DFT results

Formula & Symmetry & Case & Method & Result & expt. \\
\hline
titanium platinum boride Ti$_{4}$Pt$_{2}$B$_{9}$ & P3m1, trigonal & no spin & r²SCAN & density 7.95 g/cm³; cohesive energy 6.59 eV/atom; states at Fermi level 0.117 per eV per atom & - \\
Ce4O5 & I4/m & - & r²SCAN & density 6.85 g/cm³; energy above competing phases 182 meV/atom; cohesive energy 6.56 eV/atom; states at Fermi level 0.40 per eV per atom & - \\
vanadium sulfide V$_{7}$S$_{8}$ & P$\bar{1}$, triclinic & - & r²SCAN & density 4.14 g/cm³; energy above competing phases 49 meV/atom; cohesive energy 5.02 eV/atom & V7S8 (eliopoulosite, P3221): density = 4.545 g/cm³ (single crystal, from X-ray cell and empirical formula with minor Ni, Fe, Co, Mo, X-ray density) \\
Fe$_{3}$Co intermetallic & P4/mmm, tetragonal & - & r²SCAN & density 8.21 g/cm³; energy above competing phases 5 meV/atom; cohesive energy 4.81 eV/atom; states at Fermi level 0.31 per eV per atom & - \\
KAlTeSe & Fmmm & - & r2SCAN+rVV10 & density 3.92 g/cm³; energy above competing phases 26 meV/atom; cohesive energy 3.59 eV/atom & - \\
silver niobium oxide AgNbO$_{4}$ & P$\bar{1}$, triclinic & - & r²SCAN & density 5.79 g/cm³; energy above competing phases 125 meV/atom; cohesive energy 5.07 eV/atom & - \\
aluminum rhodium fluoride AlRhF$_{6}$ & Fm$\bar{3}$m, cubic & - & r²SCAN & density 3.79 g/cm³; energy above competing phases 104 meV/atom; cohesive energy 4.52 eV/atom & - \\
tungsten manganese boride WMn$_{2}$B$_{4}$ & Immm, orthorhombic & - & r²SCAN & density 9.37 g/cm³; energy above competing phases 37 meV/atom; cohesive energy 5.99 eV/atom; states at Fermi level 0.29 per eV per atom & - \\
zirconium manganese germanide ZrMnGe & P$\bar{6}$2m, hexagonal & - & r²SCAN & density 7.05 g/cm³; energy above competing phases -98 meV/atom; cohesive energy 4.98 eV/atom; states at Fermi level 0.34 per eV per atom & - \\
YLu$_{2}$SiC & Cmcm, orthorhombic & - & r²SCAN & density 7.73 g/cm³; energy above competing phases 56 meV/atom; cohesive energy 5.61 eV/atom; states at Fermi level 0.36 per eV per atom & - \\
Rb12Zn17SnS24 & C2 & - & r²SCAN & density 3.80 g/cm³; energy above competing phases 21 meV/atom; cohesive energy 3.12 eV/atom & - \\
ordered Ba$_{0.125}$Ca$_{0.875}$WO$_{4}$ & P$\bar{4}$, tetragonal & - & r2SCANh & density 6.20 g/cm³; energy above competing phases 14 meV/atom & - \\